First-principles data

## CrC in No. 63
HSE results
computed energy band gap: 0.00 eV